* Ir5InAl4 (1 0 1) in P4/mmm, 8.8-Å-thick slab: BLYP (remark: doubtful: it includes the strain energy of another functional's geometry) surface energy per unit area 1.92 J/m2